Calculated properties

Crystal & Symmetry & Functional & Electron band mass [m_e] \\
\hline
Tl$_2$PtTe$_3$O$_{12}$ & R-3m & r²SCAN & 1.10 \\
Na$_2$BePH & P2$_1$/m & r²SCAN & 0.49 \\